DFT results

At the HSE level, the complex formed by sulfur on the oxygen site and sulfur on the oxygen site in monoclinic HfO2 in P2_1/c, no. 14 (charge +1, spin 1/2, on the O site with 3 Hf at a mean 2.08 Å and the O site with 3 Hf at a mean 2.08 Å, about C1 symmetry, nucleus: O with 4 Hf at 2.14 to 2.26 Å, 2.97 Å from the atom with the most spin) (remark: this charge is never the stable one) shows a ¹⁷O isotropic hyperfine coupling constant of -9.65 MHz, an A_dip(¹⁷O) (A∥ = A_iso + 2A_dip) of -2.49 MHz, an atomic spin population (Voronoi partitioning) of 0.019 electrons, a net s-electron spin within the atom's projector augmented-wave sphere of 0.001 electrons and a local p-channel spin population (PAW-sphere projection) of 0.012 electrons.
At the r²SCAN level, an N dangling bond (backed by three Ga) near the interface of SiO2 on the polar faces of GaN (0.8 Å into the GaN from interface 2, the N face, (000-1), of GaN against SiO2, total charge 0, reaction: N-H + H′2 → N-H′ + HH′) (remark: one path at one site in one model; not checked against measurements) shows an E(initial) w.r.t. isolated passivated site (q = 0) + gas-phase H2 of -0.03 eV, a saddle-point energy measured from the neutral passivated site and a gas-phase H2 molecule at infinite separation of 2.10 eV and a final-state energy EFS measured from the neutral passivated site and gas-phase H2 at infinite separation of -0.03 eV.